Calculated properties

Task: estimate the r2SCAN result for monoclinic ScCuZn3 (space group P21/m).
Answer: modulus of the copper nuclear quadrupole coupling e²Qq/h 6.33 MHz and frequency of the uppermost Cu NQR line 3.18 MHz